Computed values

| crystal | symmetry | theory | excess of the least direct gap over the band gap by DD-r2SCANH [eV] |
|---|---|---|---|
| orthorhombic Cs2SrO2 | #72 | DD-r²SCANH with spin-orbit coupling | 0.00 |
| rhombohedral CaSnSe2 | #166 | DD-r²SCANH with spin-orbit coupling | 0.00 |
| 6H-PbI2 | P3m1 | DD-r²SCANH with spin-orbit coupling | 0.00 |
| orthorhombic zinc silicon nitride | #33 | DD-r²SCANH with spin-orbit coupling | 0.31 |
| trigonal YAgS2 | #164 | DD-r²SCANH with spin-orbit coupling | 0.22 |
| smithsonite (zinc carbonate) | #167 | DD-r²SCANH with spin-orbit coupling | 0.99 |
| NaZn4AsTe3 | P63mc | DD-r²SCANH with spin-orbit coupling | 0.00 |
| orthorhombic Hg2TeO3 (mercury(I) tellurite) | #28 | DD-r²SCANH with spin-orbit coupling | 0.18 |
| monoclinic TlNbTeO5 | #9 | DD-r²SCANH with spin-orbit coupling | 0.02 |
| rhombohedral RbBe2(BO3)F2 (RBBF) | #167 | DD-r²SCANH with spin-orbit coupling | 0.00 |
| rhombohedral lanthanum gallate | #167 | DD-r²SCANH with spin-orbit coupling | 0.12 |
| rhombohedral LiTlO | #166 | DD-r²SCANH with spin-orbit coupling | 0.11 |